formula; space group; system; theory; remark; result
trigonal AlCrS3; No. 156; -; r²SCAN+rVV10; -; calculated E_g (direct) 1.77 eV
monoclinic Zr9Sn2C6Sb2; No. 10; -; r²SCAN; -; ΔE_f -0.87 eV atom⁻¹
orthorhombic Ti9Si12Se2S; No. 44; -; r²SCAN; -; ΔE_f -0.76 eV atom⁻¹
orthorhombic Ag2HgSnTe4; No. 31; -; r²SCAN+rVV10; -; "particle elongation (Gibbs–Wulff construction) 1.6; ECS flatness 1.18; fractional area of the dominant set of symmetry-equivalent faces on the Wulff polyhedron 54 %; average surface energy of the equilibrium crystal shape 0.28 J/m^2; nanoparticle formation energy (size 5 nm) -0.057 eV atom⁻¹; equilibrium crystal shape (ECS) sphericity Ψ 0.86"
cubic Sc3CuZn2N; No. 227; -; r²SCAN; -; volume 15.1 A^3/atom
triclinic La12OCl34; No. 2; -; r²SCAN+U ΔSCF, scaled to measurement; -; predicted lowest Ce³⁺ 4f → 5d excitation energy 3.62 eV
rhombohedral Ba4O3; No. 166; neutral V_{O}, O-rich regime; r²SCAN+rVV10; -; E_f 6.16 eV
LuCoSi; Pnma; (101) surface; RPBE; -; nitrogen adsorption energy calculated with the RPBE functional -0.87 eV
trigonal NiTcAsO7; No. 147; -; r²SCAN+U+rVV10; -; net magnetization 0.00 μB per atom
trigonal AlGeTe; No. 164; -; r²SCAN+D4; -; volume 28.4 A^3/atom
tetragonal MgHg2CdS4; No. 121; -; r²SCAN+rVV10; -; "particle elongation (Gibbs–Wulff construction) 1; ECS flatness 1.48; fractional area of the dominant set of symmetry-equivalent faces on the Wulff polyhedron 38 %; average surface energy of the equilibrium crystal shape 0.47 J/m^2; nanoparticle formation energy (size 5 nm) -0.602 eV atom⁻¹; equilibrium crystal shape (ECS) sphericity Ψ 0.88"
hexagonal Ti2Ni3Pd3; No. 194; (10-12) face, spin polarisation off; r²SCAN; -; surface energy γ 2.19 J/m^2
orthorhombic LuAlO3; No. 62; (012) face; r²SCAN; -; surface energy γ 1.91 J/m^2
Mg26SiSe27; F-43m; -; HSEsol; -; calculated band-gap energy 1.53 eV
Sc2HfO5; P-1; -; r²SCAN; without LO-TO splitting; highest optical phonon frequency at Γ 737 1/cm
monoclinic SrLaPrCo2ThO8; No. 8; (11-3) face; r²SCAN; -; surface energy γ 0.91 J/m^2
trigonal Sc30Si19; No. 162; -; r²SCAN; -; net magnetization 0.00 μB per atom
orthorhombic Cs2AgI3; No. 62; -; r²SCAN+rVV10; -; "calculated density 4.62 g/cm³; formation energy with respect to competing phases -2 meV per atom; cohesive energy E_c 2.81 eV atom⁻¹"
rhombohedral In2WN4; No. 148; -; HSE06; -; net magnetization 0.00 μB per atom
tetragonal Na3CdOF3; No. 123; -; HSE06; -; calculated band-gap energy 2.16 eV
Tl2Ni2O7; Fd-3m; -; r²SCAN; -; "shear modulus of elasticity 99 GPa; Young's modulus E 256 GPa"
PaIr3; Pm-3m; (111) surface; r²SCAN; -; surface energy γ 2.30 J/m^2
monoclinic Hf3Sn2CN; No. 11; -; r²SCAN; -; ΔE_f -0.93 eV atom⁻¹
tetragonal Cu5PdSe4; No. 81; (100) face; r²SCAN; -; surface energy γ 0.45 J/m^2
cubic BaReO3; No. 221; (100) face; r²SCAN; -; surface energy γ 1.53 J/m^2
Ca4AlTaO8; P21/c; -; r²SCAN; -; "shear modulus of elasticity 70 GPa; Young's modulus E 180 GPa"
Li4CaW3O12; P2/c; -; r²SCAN; -; "calculated density 6.21 g/cm³; formation energy with respect to competing phases 28 meV per atom; cohesive energy E_c 5.85 eV atom⁻¹"
monoclinic Y2Se3; No. 12; (131) face; the study of adsorption in HSE06 (starting from r²SCAN's structures); -; hybrid-DFT (HSE06) adsorption energy for *S -0.11 eV
double perovskite Sr2AlNbO6; -; Co_{i}; the study of a defect (r²SCAN, against HSE06's band edges, with one trapped carrier's self-interaction removed); -; "energy of formation of the defect with the Fermi energy at the gap centre, in the growth limit that favours it 3.37 eV; interstitial incorporation energy of cobalt from its elemental phase, with the Fermi level at the centre of the band gap 3.37 eV"
triclinic Ba8Bi4Rh3IrO20; No. 1; -; r²SCAN+rVV10; -; net magnetization 0.00 μB per atom
triclinic NiV2O6; No. 2; -; r²SCAN+U; -; calculated band-gap energy 2.22 eV
YPd5Bi2; I4/mmm; -; r²SCAN; -; "calculated density 10.02 g/cm³; formation energy with respect to competing phases 54 meV per atom; cohesive energy E_c 4.19 eV atom⁻¹; density of states at the Fermi energy 0.38 per eV per atom"